Calculated properties

According to PET-MAD-S 1.6+D3(BJ) (machine-learned potential), C14H14N4O6 (P-1, triclinic) has a frequency of the lowest Γ-point optical mode (negative values denote imaginary frequencies) of 48.65 1/cm.